Simulation summary

Ni2ZnB (Cmcm, no. 63) by r²SCAN => shear modulus 68 GPa, Young's modulus 181 GPa
Cs2TaNbTe6 (Fm-3m, no. 225) by r²SCAN => shear modulus 22 GPa, Young's modulus 58 GPa
KIr2Sb2 (I4/mmm), no spin by r²SCAN => shear modulus 27 GPa, Young's modulus 68 GPa
RbP4N7 (Pnma, no. 62) by r²SCAN+rVV10 => shear modulus 96 GPa, Young's modulus 235 GPa